Simulation summary

Compound	Space group	Functional	Mean plasma energy ħω_p [eV]
Ta2Rh3Ge	P63/mmc, No. 194	r2SCAN, from the Fermi surface	3.41
NiCu3	Pm-3m, No. 221	r2SCAN, from the Fermi surface	6.24
WC-type ZrSe	-	r2SCAN, from the Fermi surface	1.07
Y2CuGaGe2	P-6m2	r2SCAN, from the Fermi surface	4.34
AcPt3	P63/mmc, No. 194	r2SCAN, from the Fermi surface	2.87
KSn4S8	C2/m, No. 12	r2SCAN+rVV10, from the Fermi surface	2.29
Cu4Au3Al	Immm, No. 71	r2SCAN, from the Fermi surface	6.43
YCo2B2	I4/mmm	r2SCAN, from the Fermi surface	4.33
Ag2Te3	Fdd2, No. 43	r2SCAN+rVV10, from the Fermi surface	2.86
Ca4PdAu	C2/c, No. 15	r2SCAN, from the Fermi surface	2.94
CaGaN	P4/nmm	r2SCAN, from the Fermi surface	4.23
Nb2Ga3	P4/m, No. 83	r2SCAN, from the Fermi surface	3.24